Simulation summary

## Cl₁₀PtSc₆ in #2
the Wannier-Mott model (on r2SCAN's masses and permittivity) results
excitonic binding energy E_B from the Mott–Wannier model: 0.215 eV
Wannier exciton Bohr radius a_X: 5.4 Å

## Li₄O₃Zn in #119
the Wannier-Mott model (on r2SCAN's masses and permittivity) results
excitonic binding energy E_B from the Mott–Wannier model: 0.570 eV
Wannier exciton Bohr radius a_X: 4.0 Å